Calculations on (0001)-oriented wurtzite ZnO between short-circuited (110)-oriented WSi2 electrodes (8 cation planes thick, tetragonal WSi2 strained to fit the film, abrupt single-domain model, at the interface that the polarization points toward) with r²SCAN+rVV10 (remark: not checked against measurements; the electrode is strained by up to 5.8%) yield an areal density of Zn(film)–Si(electrode) contacts of 9.5 per nm², a minimum Zn(film)–Si(electrode) interatomic distance d_min of 2.64 Å, a mean interfacial bond length between film Zn and electrode Si of 2.66 Å, an areal density of Zn(film)–W(electrode) contacts of 11.1 per nm², a minimum Zn(film)–W(electrode) interatomic distance d_min of 2.70 Å and a mean interfacial bond length between film Zn and electrode W of 2.95 Å.